Within DFT (LDA), Cd$_2$SbAsS$_4$Br$_2$ (space group Cm) is found to have a hole effective mass (harmonic mean over directions) of 0.983 m₀. CaMgZn$_2$Bi$_2$N$_6$ (space group P1) was studied in DFT-r2SCAN, where its mean Zn–neighbor distance (4 nearest neighbors) equals 2.046 Å. AsGaO$_2$S (space group P4mm) was studied in DFT-PBEsol, where its formation energy equals -1.03 eV atom⁻¹. titanium platinum silicide (TiPtSi) (space group P6$_3$mc) was studied in DFT-r2SCAN, where its formation energy equals -1.00 eV atom⁻¹. Within PET-OMat-S (machine-learned potential), Al$_3$PO$_7$ (space group R3m) is found to have a lowest ω$_{opt}$(Γ) (< 0 if imaginary) of 71.86 cm-1, a κ$_l$,avg (300 K) of 11.76 W m⁻¹ K⁻¹, a κ$_L$ (⊥ c, 300 K) of 12.01 W m⁻¹ K⁻¹, a κ$_L$ along the c axis at 300 K of 11.26 W m⁻¹ K⁻¹ and an average lattice thermal conductivity of the isotopically pure crystal at 300 K of 11.77 W m⁻¹ K⁻¹. Si$_4$C$_3$Ge (space group Pmm2) (under biaxial strain of -1% in the (001) plane) was studied in DFT-r2SCAN (remark: without LO-TO splitting), where its ω$_{max}$(Γ) equals 806 cm-1. KCdF$_2$Br (space group P4/mmm) was studied in rSCAN, where its hole effective mass (harmonic mean over directions) equals 0.683 m₀. Within SCAN+rVV10, intermetallic Hf$_4$Mo (space group R$\bar{3}$m) is found to have a D(E) averaged from about 0.2 eV below to about 0.2 eV above E$_F$ of 0.779 states/eV per atom. Within HISS, intermetallic MnPb (space group P2$_1$3) is found to have a D(E) averaged from about 0.2 eV below to about 0.2 eV above E$_F$ of 0.538 states/eV per atom, a DOS spin polarization near E$_F$ of -31.12 % and a maximum site-projected spin moment of 4.626 μ_B. intermetallic Co$_2$CuAl (space group I4/mmm) was studied in OFR2, where its D(E) averaged from about 0.2 eV below to about 0.2 eV above E$_F$ equals 0.883 states/eV per atom, its Fermi-surface average of v$_F$ equals 2.737 10⁵ m/s, its DOS spin polarization near E$_F$ equals -64.61 % and its maximum site-projected spin moment equals 1.216 μ_B. ordered AgAuTe$_{0.5}$Se$_{0.5}$ (space group Cmm2) was studied in HSE06+D3(BJ) (remark: doubtful: it includes the strain energy of another functional's geometry), where its formation energy equals 0.01 eV atom⁻¹. MoCu2 (space group R-3m) was studied in DFT-r2SCAN, where its calculated electronic band gap equals 0.00 eV.